When SiO2 (hexagonal quartz-like) is measured, the density is 2.65 g/cm³. When SiO2 (α-quartz, P3121) is measured, the cohesive energy is 1857 kJ/mol (298 K, atomisation enthalpy at 25 °C).
Q: What does r2SCAN give for SiO2 (P21/c)?
A: The energy above the convex hull is 8 meV atom⁻¹, the cohesive energy (E_coh) is 6.46 eV/atom and the D_calc is 2.34 g/cm^3.

Q: What does r2SCAN+rVV10 give for Ca4As2Te (Fd-3m)?
A: The per-axis rms displacement of Ca atoms from equilibrium at 0 K is 0.056 Å, the per-axis rms displacement of As atoms from equilibrium at 0 K is 0.047 Å and the per-axis rms displacement of Te atoms from equilibrium at 0 K is 0.046 Å.

Q: What does r2SCAN give for BiNbO4 (Pnna)?
A: The pressure coefficient of the highest-frequency mode is 3.2 cm-1/GPa, the mode Grüneisen parameter γ(ω_max) is 0.33, the smallest Gruneisen parameter of phonon modes at 50 cm-1 and above is -3.4 and the K0 is 89 GPa.

Q: What does r2SCAN give for HgP2 (Pna21)?
A: The formation energy per atom is 0.0 eV/atom.

Task: estimate the r2SCAN result for HfZrGa (Fmmm) (remark: without LO-TO splitting).
Answer: highest phonon wavenumber at q = 0 (without LO–TO splitting) 230 cm⁻¹

Q: What does r2SCAN + spin-orbit coupling give for electrons in Cu2C3N3H3I2 (Cmc21) (remark: The undoped crystal's own electrons and holes change the coefficient by 10 μV/K or more up to 10¹⁹ per cm³ at 900 K, and the second set's often at heavier doping and lower temperature too. Those values, of which some even have their sign reversed, hang on the gap, and on giving electrons and holes the same relaxation time. r2SCAN usually makes a gap too narrow. HSE06 gives these bands a gap of 2.00 eV)?
A: The Seebeck coefficient (1e+18 cm⁻³ doping, 900 K) is 125 μV/K, the Seebeck coefficient (1e+19 cm⁻³ doping, 900 K) is -492 μV/K, the Seebeck coefficient (1e+20 cm⁻³ doping, 900 K) is -367 μV/K and the Seebeck coefficient (1e+21 cm⁻³ doping, 900 K) is -170 μV/K.

Q: What does r2SCAN+rVV10 and r2SCAN give for SrSn3Se4 (Pm)?
A: The 11 component of the elastic stiffness tensor in Voigt notation is 52.8 GPa, the 12 component of the elastic stiffness tensor in Voigt notation is 37.2 GPa, the 13 component of the elastic stiffness tensor in Voigt notation is 11.5 GPa, the 22 component of the elastic stiffness tensor in Voigt notation is 75.6 GPa, the 23 component of the elastic stiffness tensor in Voigt notation is 12.6 GPa and the 33 component of the elastic stiffness tensor in Voigt notation is 65.8 GPa.

Task: estimate the HSE06 + spin-orbit coupling result for BeSiSb2 (I-42d).
Answer: undoped conductivity σ divided by scattering time τ at 600 K 0.0037 ×10¹⁸ per Ω m s and undoped conductivity σ divided by scattering time τ at 900 K 0.076 ×10¹⁸ per Ω m s